Calculated properties

Task: estimate the r²SCAN result for Rb₃K(O₂)₃ [C2/c].
Answer: mean Bader charge (Rb) 0.86 e, mean Bader charge (K) 0.86 e and mean Bader charge (O) -0.57 e

Q: What does HSE give for CdNpMoO6 [P42nm]?
A: The computed least direct gap is 2.07 eV.